Simulation summary

Q: What does revPBE+D3(BJ) give for the (11-20) face of CdMgSe2 (R3m) (4.3 Å slab)?
A: The VBM depth below vacuum is 6.01 eV.

Task: estimate the DFT-r2SCAN result for the (100) surface of InGa2P3 (Imm2) (7.9 Å film).
Answer: VBM depth below vacuum 5.57 eV

Q: What does HSE06@PBE give for a nanosheet of α-mercuric iodide (P4_2/nmc) (1L nanosheet)?
A: The VBM depth below vacuum is 6.75 eV.

Q: What does DFT-PBEsol give for the (010) surface of Si4C3Ge (Cm) (8.1 Å film)?
A: The VBM depth below vacuum is 4.92 eV.

Q: What does PBE+D3(BJ) give for the (11-20) face of In2CTe (R3m) (8.0 Å slab)?
A: The VBM depth below vacuum is 4.85 eV.

Q: What does DFT-PBEsol give for a nanosheet of ZrHfS3Te (remark: doubtful)?
A: The VBM depth below vacuum is 5.04 eV.

Q: What does DFT-HSE06 give for the (11-20) surface of MgZnO2 (P3m1) (8.2 Å film)?
A: The VBM depth below vacuum is 6.74 eV.

Q: What does revTPSS give for the (110) face of zinc-blende SiGe (F-43m) (H-capped slab of thickness 7.9 Å)?
A: The VBM depth below vacuum is 4.68 eV.

Q: What does DFT-PBEsol give for the (11-20) face of AlGa3N4 (P3m1) (4.7 Å slab)?
A: The VBM depth below vacuum is 5.58 eV.

Q: What does PW91 give for the (110) face of γ-lithium metaborate (7.4 Å slab)?
A: The VBM depth below vacuum is 6.53 eV.

Task: estimate the DFT-PBEsol result for the (100) surface of Ga4AlAs5 (I-4) (13.5 Å film).
Answer: VBM depth below vacuum 4.92 eV

Task: estimate the PW91 result for the (001) face of tetragonal γ-lithium aluminate (7.8 Å slab).
Answer: VBM depth below vacuum 6.39 eV

Q: What does r2SCAN+rVV10 give for a sheet of InGaSeTe (remark: doubtful)?
A: The VBM depth below vacuum is 5.16 eV.

Q: What does HSE06@PBE give for the (110) face of GeSiO4 (C222_1) (10.2 Å slab)?
A: The VBM depth below vacuum is 9.74 eV.

Experimentally, TiO2 (phase not stated) has an ionisation energy of 7.3 eV.
Task: estimate the DFT-PBE result for the (100) surface of TiO2-II (Pbcn) (6.8 Å film).
Answer: VBM depth below vacuum 7.78 eV

Q: What does DFT-PBE give for a nanosheet of Si2CO2?
A: The VBM depth below vacuum is 7.08 eV.